Computed values

Within HSE, Sr3Ga3Ge2TaO14 [P321] (+2% biaxial strain in the (0001) plane) is found to have a unit-cell edge length a of 8.586 angstrom, a lattice constant c of 5.044 angstrom, a calculated density of 5.272 g/cc, a nearest-neighbor distance averaged over all atoms of 1.895 angstrom, a shortest center-to-vertex distance in the Ge coordination polyhedron of 1.711 angstrom and a longest Ge bond length in the first coordination shell of 1.771 angstrom.
tetragonal WCr2PtC [P4/mmm, #123] (ε_biax = -0.5% in the (001) plane) was studied in HISS, where its atomic volume equals 12.8 Å^3/atom.
monoclinic ordered GaSe0.25S0.75 [Cm, #8] was studied in PET-MAD-S 1.6+D3(BJ) (machine-learned potential), where its shear modulus (VRH average) equals 21.45 GPa, its isotropic Young's modulus in the Voigt–Reuss–Hill (VRH) scheme equals 54.08 GPa and its ν_VRH equals 0.261.
hexagonal YZnPb [P6_3/mmc, #194] was studied in HISS, where its calculated band gap equals 0.00 eV.